{"compound": "second intermediate species formed as H3PO4 splits the gallium–phosphorus bond of Ga(OH)2(H2O)-PH2 (a cluster mimicking GaP) in aqueous solution", "system": "no further explicit waters, etchant at 1 mol/L, a path on which the metal first binds the new group; at this point: with the bond whole and a new group other than water on the metal", "method": "B3LYP-D4/C-PCM", "d(Ga–P) for the bond to the leaving group [Å]": 2.391}
{"compound": "earliest intermediate in the H2O2 oxidation, in water, of the Ga-P linkage of the GaP cluster model Ga(OH)2(H2O)-PH2", "system": "6 further explicit waters, etchant at 1 mol/L, multistep oxidation; at this point: with the bond whole and a new group other than water on the metal", "method": "B3LYP-D4/C-PCM", "d(Ga–P) for the bond to the leaving group [Å]": 2.330}
{"compound": "second intermediate in the aqueous oxidation of the Ga-P bond of Ga(OH)2(H2O)-PH2 (a cluster model of GaP) by H2O2", "system": "4 further explicit waters, etchant at 1 mol/L, multistep oxidation; at this point: with the bond whole and a new group other than water on the metal", "method": "B3LYP-D4/C-PCM", "d(Ga–P) for the bond to the leaving group [Å]": 2.638}
{"compound": "the gas-phase protolysis Ga(C2H5)3 + PH3 → Ga(C2H5)2(PH2) + C2H6", "method": "ωB97X-D3(BJ)", "d(Ga–P) of the new bond in the first product [Å]": 2.31, "first-product Mayer bond order for the newly created Ga–P bond": 1.06, "Hirshfeld charge of Ga in the first product [e]": 0.44, "H–C internuclear separation for the new bond in the second-listed product [Å]": 1.10, "Mayer's bond order for the new hydrogen-carbon bond in the second-listed product": 0.98}